Within r²SCAN+rVV10, the reaction N-Si(SiCl3)Cl2* + NH2 → N-Si(SiCl3)Cl(NH2)* + Cl (ligand's substitution by a radical; following N-H* + Si2Cl6 → N-Si(SiCl3)Cl2* + HCl; the grafted Si is bonded to one NH of the surface; SiCl3 = trichlorosilyl) on (0001) face of β-Si3N4 bearing 6.0 NH2 and 6.0 NH per 100 Å² (computational cell spanning 1.50 nm^2) (remark: so low a frequency is only rough) is found to have an imaginary wavenumber of the transition state (lower limit) of 169 cm^-1.
The etch step (*O)SiF3 + *Si-F → *O-*Si + SiF4(g) (SiF4 leaving, with a neighbour's F; once the site has reacted with 2 HF) on amorphous SiO2 with 4.1 F per nm² (at the Si that starts bonded to F at 1.56, F at 1.57, F at 1.57 and O at 1.60 Å, whose 1.60 Å bond breaks, 1.45 nm² cell) was studied in r²SCAN+rVV10 (remark: one patch of a glass that a learned potential made; one site of one small amorphous model; the surface is metastable, as it has a lower form; so low a frequency is only rough), where its lower bound for the imaginary wavenumber at the transition state equals 115 cm^-1.